DFT results

When a thin (001)-oriented layer of CoPt (roughly 9 Å in thickness, a {311} face of the cubic parent, outermost platinum substituted with nickel) is calculated with LDA, the work function Φ is 4.8 eV.